DFT results

When Si on Bi's site in BiSbTe3 (P2/m) (an ordered alloy) is calculated with DFT-HSE06, the Si–Te nearest-neighbour bond length for charge +1 is 2.53 Å, the displacement of Si from the lattice site in charge state +1 is 0.80 Å, the Si–Te nearest-neighbour bond length for charge -1 is 2.75 Å and the displacement of Si from the lattice site in charge state -1 is 0.02 Å.